Calculated properties

alpha-N4Si3, Pt interstitial; DFT-r2SCAN; shortest Pt–N bond length, q = +2: 2.14 Å; shortest Pt–N bond length, q = +1: 2.18 Å; shortest Pt–N bond length, q = 0: 2.15 Å; shortest Pt–N bond length, q = -1: 2.31 Å; shortest Pt–Si bond length, q = -2: 2.35 Å; shortest Pt–Si bond length, q = -4: 2.36 Å
2H-AlN, Pt interstitial; DFT-HSE06; shortest Pt–N bond length, q = +4: 2.07 Å; shortest Pt–N bond length, q = +3: 2.10 Å; shortest Pt–N bond length, q = +1: 1.94 Å; shortest Pt–N bond length, q = 0: 1.98 Å; shortest Pt–N bond length, q = -2: 2.23 Å
sinoite (N2OSi2), Pt interstitial; DFT-r2SCAN; shortest Pt–N bond length, q = +2: 2.11 Å; shortest Pt–N bond length, q = +1: 2.27 Å; shortest Pt–N bond length, q = 0: 2.10 Å; shortest Pt–Si bond length, q = -2: 2.39 Å; shortest Pt–Si bond length, q = -4: 2.42 Å
wurtzite GaN, Pt dopant on a Ga site; DFT-HSE06; shortest Pt–N bond length, q = -1: 2.07 Å; Δr(Pt) from the lattice site, q = -1: 0.29 Å; shortest Pt–N bond length, q = -2: 2.04 Å; Δr(Pt) from the lattice site, q = -2: 0.51 Å
monoclinic Al7GaN8 (#8), Pt dopant on an Al site, atomically ordered alloy, substitution at the 2a Wyckoff site, 4 neighbouring N atoms, average site–N distance 1.90 Å; DD-RSH-CAM; shortest Pt–N bond length, q = 0: 2.09 Å; Δr(Pt) from the lattice site, q = 0: 0.03 Å; shortest Pt–N bond length, q = -1: 2.13 Å; Δr(Pt) from the lattice site, q = -1: 0.24 Å; shortest Pt–N bond length, q = -2: 2.11 Å; Δr(Pt) from the lattice site, q = -2: 0.41 Å